DFT results

formula; system; theory; remark; result
amorphous ternary oxide containing gallium and zinc in a mole ratio of 5 to 1; O atom (bonded to 3 Ga at 1.83 to 1.93 Å) (the lower in coupling of 2 such), quenched sample no. 8, free of defects; HSE06 on r2SCAN geometries; "such values missed their lab check; a learned potential made the glass"; ¹⁷O QCC (C_Q) 5.62 MHz
amorphous In-Ga oxide (In:Ga = 2:1); O atom (neighbours Ga at 1.82 Å (which has 4 O), In at 2.17 Å (6 O), Ga at 2.23 Å (6 O), In at 2.28 Å (6 O)), defect-free, quenched sample 5, rearranged to a lower form, 1 eV broadening, energy scale calibrated to ZnO's measured peak; r2SCAN with a full core hole; "not checked against measurements; a learned potential made the glass"; "peak absorption cross section at the oxygen K edge (1st peak out of 3) 1.25 Mb; maximum cross-section σ_max of O K-edge absorption peak 2 of 3 0.77 Mb; photoabsorption cross-section σ at the 3rd of 3 O K-edge peaks 0.81 Mb"